Calculated properties

Formula  Space group  Method  Remark  Magnetic moment [μB per atom]
Magnéli phase Ti₈O₁₅  -  r2SCAN  the magnetic order is undecided  0.09
Mn₂ScNbO₆  R3  r²SCAN+U  -  0.00
WTc3  P63/mmc  r2SCAN  -  0.00
ordered In₀.₅Ga₁.₅O₃  Cm  r²SCAN+rVV10  -  0.00
NaSiBO₄  I4̄  r2SCAN  -  0.00
Sc₂MoO₆  P2/c  r2SCAN  -  0.00
Zr₁₁Sn₂N₁₀  R3̄m  r2SCAN  -  0.00
BaPd₂Ga₂  Fddd  PBEsol  -  0.00
FeSiO₃  P2₁/c  r2SCAN  -  0.00
half-Heusler HfPtSn  -  r²SCAN+rVV10  -  0.00
Ta₃S₂  I4/mmm  r²SCAN+rVV10  -  0.00
Mo3Au2N2  P-3m1  r2SCAN  -  0.00
Ni₂MnRe₂TeO₁₄  P3̄1c  r²SCAN+U+rVV10  the magnetic order is undecided  0.05
HgBeTe₂  Pmc2₁  r²SCAN+rVV10  -  0.00
Ta₂C  Pbcn  r2SCAN  -  0.00
Sc2Ti3C2N3  I4/mmm  r2SCAN  -  0.00
ScZrP2  I41/amd  r2SCAN  -  0.00
YIn₂SbO₇  Cmcm  r2SCAN  -  0.00
Pd₂Cd₃In₂  Ibam  r2SCAN  -  0.00
NbCoP  Pnma  r2SCAN  -  0.25
CuMg₃₀InV₁₆O₇₂  P3  r2SCAN  -  0.00
TiMo₂O₇F₂  C2/c  HSE06+D3  -  0.00
Sc₃CuZn₂N  P4/nmm  r2SCAN  the magnetic order is undecided  0.06
MgF₂  P3̄1m  r2SCAN  -  0.00
TaWSn  P4/nmm  r2SCAN  -  0.00
YAl(BO₃)₂  Ibam  r2SCAN  -  0.00
CuAlSi₂As₄  P4̄2m  r²SCAN+rVV10  -  0.00
ZrNb2N3  P63/mmc  r2SCAN  -  0.00
SrLa₇Ti₈Sb₈O₄₈  P1  HSE06  the magnetic order is undecided  0.01
NaIn₃P₂Te₂  P4̄m2  r2SCAN  -  0.00
ScAgC₆Te₂  P2₁/m  r²SCAN+rVV10  -  0.00
KNaSbAsF₁₀  P1̄  r²SCAN+rVV10  -  0.00